Computed values

Q: What does r2SCAN ΔSCF on r2SCAN+rVV10 geometries give for an F atom (bonded to Si of the surface) of reacted XeF2 (split into CH3FXe (with CH3 from the slab, with no bond to the surface) and F (on Si)) on α-cristobalite-type SiO2(101) with 4.9 CH3/nm² attached to surface silicon atoms (surface concentration Γ = 0.61 nm⁻²) (remark: not checked against measurements; other products may be lower)?
A: The core-level F 1s binding-energy shift (relative to F bonded to Xe in gaseous XeF2) is 0.35 eV, the initial-state part of the F 1s shift (relative to F bonded to Xe in gaseous XeF2) is 0.11 eV and the final-state (screening) part of the F 1s shift (relative to F bonded to Xe in gaseous XeF2) is 0.24 eV.

Task: estimate the LAK on r2SCAN geometries result for an In atom (bonded to 5 O; 2.27 Å from the defect) at an O vacancy (charge +2; the missing O was bonded to 1 In, 1 Ga and 1 Zn; nearest metals Ga at 2.2 Å, In at 2.3 Å, Zn at 2.3 Å, Zn at 2.7 Å and Zn at 3.2 Å) in amorphous InGaZnO4 (cooled at 3 K/ps) (remark: such values missed their lab check, which had only other elements; a learned potential made the glass).
Answer: quadrupole coupling C_Q of ¹¹⁵In 233 MHz

Q: What does r2SCAN + spin-orbit coupling give for TaB in Cmcm (remark: not checked against measurements)?
A: The ballistic conductance per area (across the (001) plane) is 0.485 ×10¹⁵ S/m², the ballistic conductance per area (across the (100) plane) is 0.383 ×10¹⁵ S/m², the ballistic conductance per area (across the (010) plane) is 0.478 ×10¹⁵ S/m², the ballistic conductance per area (across the (110) plane) is 0.399 ×10¹⁵ S/m², the ballistic conductance per area (across the (101) plane) is 0.426 ×10¹⁵ S/m² and the ballistic conductance per area (across the (011) plane) is 0.486 ×10¹⁵ S/m².

Task: estimate the r2SCAN+rVV10 result for a freestanding HfO2 membrane with (100) faces and 6 cation layers, derived from the polar oIII polymorph (Pca2_1) (c-axis polarization, substitution of 2 F for one O on both sides of the slab (1 per side, cell area 25 Å²)) (remark: not checked against measurements).
Answer: surface energy (mean of both faces, relative to the crystal and free HF and H2O at 0 K) 0.21 J/m2, energy relative to the bulk monoclinic (P21/c) phase and free HF and H2O at 0 K 98.8 meV per cation, energy of the crystal that it was cut from relative to the bulk monoclinic (P21/c) phase 44.8 meV per cation, energy change from the bare film (per O replaced by 2 F, taking up HF and giving off H2O, negative if favorable) -2.808 eV, magnitude of the difference between its faces' vacuum levels 0.00 eV and change in ionisation energy from the bare film (from the bulk band edge, mean of both faces) 0.26 eV

Q: What does r2SCAN+rVV10 give for HfF4/NH-terminated TiN(111), NH filling the next N layer (associative (non-dissociative) adsorption at 1.08 nm⁻²) (remark: not checked against measurements; an idealized termination)?
A: The adsorption energy (negative if bound) is -1.46 eV.

Task: estimate the rev-vdW-DF2 result for SiHCl2 adsorbed on Cu(111).
Answer: net Bader charge on the adsorbate -0.14 e, work function change on adsorption (one adsorbate per 0.9 nm²) 0.29 eV and highest harmonic wavenumber of the adsorbate 1508 cm-1

Task: estimate the ωB97M-V//r2SCAN+rVV10 result for the etch step (*Ge)(*Si)SiF2 + F2(g) → (*Si)SiF3 + *GeF (F2 breaking the Si-Ge back bond; once the site has reacted with 1 F2; Ge in place of one of the site's Si neighbours) on mono-F-terminated Si(100)-(2×1) (one F bonded to each dimer atom) (1.18 nm² surface cell) (remark: not checked against measurements).
Answer: reaction energy (from the separated reactants to the product, at the best site found) -7.32 eV

Q: What does harmonic transition-state theory on RPBE//rev-vdW-DF2 give for CH3NCH2* + O* → CH3NCH* + OH* on Ru(0001)?
A: The log10 of the forward rate constant in s⁻¹ (200 °C, per site at unit coverages) is 0.6, the log10 of the forward rate constant in s⁻¹ (300 °C, per site at unit coverages) is 2.8, the log10 of the forward rate constant in s⁻¹ (400 °C, per site at unit coverages) is 4.4 and the log10 of the backward rate constant in s⁻¹ (300 °C, per site at unit coverages) is 3.8.

Task: estimate the HISS result for nitrogen incorporated in place of oxygen in an amorphous In-Ga-O network (In-to-Ga ratio of 1 to 5) (O site, d(Ga–O) = 1.87, 1.89 Å and d(In–O) = 2.13 Å in the defect-free cell) (remark: a learned potential made the glass; not checked against measurements, and a related check on crystals missed; a single hole may be bound too weakly; one site in one model).
Answer: effective correlation energy U -0.10 eV

Q: What does scalar-relativistic CCSD(T) give for a free pair of neutral tin and tantalum atoms (lowest state found, referenced to the free atoms) (remark: not checked against measurements; lacks spin-orbit coupling, which matters here)?
A: The interaction energy (2.2 Å apart) is -0.871 eV and the interaction energy (2.4 Å apart) is -1.759 eV.

Q: What does RPBE + transition-state theory with r2SCAN vibrations give for NbSi2 in P6_222 (0.2 at.% Si-rich) (remark: the same calculation in r2SCAN missed its lab check on diffusion in compounds; a lower path may exist)?
A: The Arrhenius activation energy at 300 °C of the net-transport (not tracer) diffusivity of Nb (along c) is 3.73 eV, the log10 of the net-transport (not tracer) diffusivity of Nb in cm²/s at 100 °C (along c) is -54.3, the log10 of the net-transport (not tracer) diffusivity of Nb in cm²/s at 300 °C (along c) is -36.5 and the log10 of the net-transport (not tracer) diffusivity of Nb in cm²/s at 400 °C (along c) is -31.7.

Task: estimate the B3LYP-D4/C-PCM with no outer waters result for the [MoOF2(OH)3]²⁻ dianion in the aqueous phase (doublet state, octahedral geometry).
Answer: shortest bond length from Mo to F 2.029 Å, longest bond length from Mo to F 2.094 Å, bond length from Mo to oxo 1.713 Å, shortest bond length from Mo to hydroxide 1.990 Å and longest bond length from Mo to hydroxide 2.055 Å

Q: What does a collision-limit estimate on ωB97M(2)//PBE0-D3(BJ) give for the gas-phase reaction [ZnCl(OtBu)]2 → 2 ZnCl(OtBu) (remark: not checked against measurements)?
A: The log10 of an upper bound on the high-pressure rate constant in s⁻¹ (200 °C) is -2.8, the log10 of an upper bound on the high-pressure rate constant in s⁻¹ (300 °C) is 1.1 and the log10 of an upper bound on the high-pressure rate constant in s⁻¹ (400 °C) is 3.8.

Q: What does ωB97M-V/SMD//B3LYP-D4 give for Si-Si bond oxidation in an aqueous medium with HO2⁻ as the oxidant (silicon represented by a SiH2(OH)-Si(SiH3)3 cluster) (extra explicit H2O: 3, etchant: 1 mol/L, reaction type: multistep oxidation) (remark: this method missed its lab check)?
A: The electronic energy of the reactant complex relative to the separated reactants is -74.6 kJ/mol, the electronic energy of the first transition state relative to the separated reactants (Si-O forms) is -46.1 kJ/mol, the electronic energy of the intermediate relative to the separated reactants (adduct) is -77.5 kJ/mol, the electronic energy of the second transition state relative to the separated reactants (Si-O forms, Si-Si breaks and O-O breaks) is -57.3 kJ/mol and the electronic energy of the product complex relative to the separated reactants is -574.6 kJ/mol.

Task: estimate the CCSD(T)//ωB97X-D3(BJ) result for gaseous IrS2 (name: iridium disulfide) (remark: not checked against measurements; a ground state's spin is unsure).
Answer: adiabatic ionization energy (the cation is rearranged) 8.96 eV

Q: What does binary-encounter-Bethe (BEB) theory on Hartree-Fock orbitals with an ωB97M-V threshold give for gaseous Al(SiH3)Cl2 (name: dichloro(silyl)aluminium) (remark: not checked against measurements)?
A: The total electron-impact ionization cross section at 100 eV is 12.3 Å², the total electron-impact ionization cross section at 200 eV is 9.23 Å², the total electron-impact ionization cross section at 500 eV is 5.18 Å² and the total electron-impact ionization cross section at 1000 eV is 3.08 Å².